DFT (LDA) predicts that Zn7MgS6O2 (P3m1, #156) has an E_mix (ref. MgZn7O8 and MgZn7S8, both P3m1) of 53.69 meV atom⁻¹.